First-principles data

CaF₂ (Fm-3m), substitutional sodium impurity at the calcium site complexed with a substitutional sodium impurity at the calcium site
functional: PBE0
association energy ((Na(Ca)–Na(Ca))⁺ formed from Na(Ca)⁰ + Na(Ca)⁺, > 0 is attractive): 0.43 eV
association energy ((Na(Ca)–Na(Ca))⁰ formed from Na(Ca)⁰ + Na(Ca)⁰, > 0 is attractive): 0.44 eV
association energy ((Na(Ca)–Na(Ca))⁻ formed from Na(Ca)⁻ + Na(Ca)⁰, > 0 is attractive): 0.33 eV
association energy ((Na(Ca)–Na(Ca))²⁻ formed from Na(Ca)⁻ + Na(Ca)⁻, > 0 is attractive): -0.52 eV

Heusler LuPd₂In(100), top layer a half-occupied layer of Pd, then LuIn
functional: r2SCAN
vertical relaxation of surface palladium (negative towards the centre of the slab): -0.25 Å

titanite-type CaAlTaO₅, substitutional terbium impurity at the calcium site, in the growth limit that most favours this defect
functional: r²SCAN with HSE06 band edges
remark: further charges may be stable
formation energy at the VBM for charge state +1: -3.82 eV
formation energy at the VBM for charge state 0: 0.99 eV

ZnTe (P63mc), Te on Zn's site, site 2b at 1/3 2/3 0.75
functional: HSE06
charge-state transition level (2+/+) referenced to the VBM: 0.16 eV
charge-state transition level (2+/+) under the CBM: 2.17 eV
charge-state transition level (+/0) referenced to the VBM: 0.42 eV
charge-state transition level (+/0) under the CBM: 1.91 eV
charge-state transition level (0/2−) referenced to the VBM: 1.51 eV
charge-state transition level (0/2−) under the CBM: 0.82 eV

Ru0.75Ni0.25Si (P213), random alloy
functional: r2SCAN
remark: Its Ni was calculated without spin, though such an ion may have a moment. In our three tests the state with spin was the lower, so these values may be a wrong state's
average first-neighbour Ru–Ru interatomic distance: 2.87 Å
average ruthenium–nickel nearest-neighbour (NN) separation: 2.83 Å
average ruthenium–silicon nearest-neighbour (NN) separation: 2.50 Å
average first-neighbour Ni–Ni interatomic distance: 2.78 Å
average nickel–silicon nearest-neighbour (NN) separation: 2.47 Å

Ag₂SnTeS₂ (Imm2), substitutional strontium impurity at the silver site, in the growth limit that most favours this defect
functional: r²SCAN+rVV10 with HSE06 band edges
formation energy ΔE_f with the Fermi level at the center of the bandgap: 0.76 eV

NaLuS₂ (R-3m), sodium-site vacancy, in the growth limit that most favours this defect
functional: r²SCAN with HSE06 band edges
remark: further charges may be stable
formation energy ΔE_f with the Fermi level at the center of the bandgap: 0.03 eV

Cu₀.₇₅Mg₀.₂₅WO₄ (P2/c), configurationally random alloy
functional: r2SCAN
remark: The cell didn't keep the structure that is given, since it was strained by 6%, so its values are those of a distorted form
E_form: -2.00 eV per atom

ZrTi3Cu2 (P4mm), (100) surface, ending in half a plane of Ti2Cu over ZrTiCu
functional: r2SCAN
vacuum work function: 3.67 eV

KBaAsO4 (Pnma), (210) surface, ending in O over O, from the bulk band edges
functional: HSE06
EA: 1.36 eV

Cs2GeCl6 (Fm-3m), O on Cl's site
functional: r²SCAN+rVV10 with HSE06 band edges
ZPL energy for hole capture by the -1 charge state: 2.40 eV
structural relaxation energy after a defect of charge -1 captures a hole: 1.00 eV
mean energy of the phonons coupled to hole capture by a centre of charge -1: 35 meV
lower bound on the Huang–Rhys factor S for hole capture in charge state -1: 28.1
classical hole capture barrier (q = -1): 0.49 eV
PL peak position for radiative hole capture by the -1 charge state: 1.40 eV

BaSb₂(10-2) (P2₁/m), top layer Sb, then BaSb
functional: r²SCAN+rVV10
vertical relaxation of surface antimony (negative towards the centre of the slab): 0.06 Å

Na₆MgS₄ (P6₃mc), antisite magnesium on the sodium sublattice, 6c position, (x, y, z) = (0.15, 0.85, 0)
functional: r²SCAN with HSE06 band edges
charge-state transition level (+/0) referenced to the VBM: 3.49 eV
charge-state transition level (+/0) under the CBM: 0.07 eV

ordered Ba₀.₂₅Sr₀.₇₅O (Cmmm), substitutional nitrogen impurity at the oxygen site, lattice site 4i, frac. coords [0, 0.26, 0]
functional: r²SCAN with HSE06 band edges
luminescence band width at 300 K for capture of a hole by the defect with charge -1: 0.53 eV

YZnPO (R-3m), antisite oxygen on the phosphorus sublattice
functional: r²SCAN with HSE06 band edges
remark: further charges may be stable
ZPL energy for hole capture by the -3 charge state: 1.75 eV
structural relaxation energy after a defect of charge -3 captures a hole: 0.38 eV
mean energy of the phonons coupled to hole capture by a centre of charge -3: 29 meV
classical hole capture barrier (q = -3): 1.22 eV
PL peak position for radiative hole capture by the -3 charge state: 1.37 eV
luminescence band width at 300 K for capture of a hole by the defect with charge -3: 0.35 eV

InAl₂As₃ (Cc), native arsenic interstitial
functional: r²SCAN+rVV10 with HSE06 band edges
remark: further charges may be stable
charge-state transition level (3+/2+) referenced to the VBM: 0.20 eV
charge-state transition level (3+/2+) under the CBM: 1.84 eV
charge-state transition level (2+/+) referenced to the VBM: 0.22 eV
charge-state transition level (2+/+) under the CBM: 1.81 eV
charge-state transition level (+/0) referenced to the VBM: 0.57 eV
charge-state transition level (+/0) under the CBM: 1.47 eV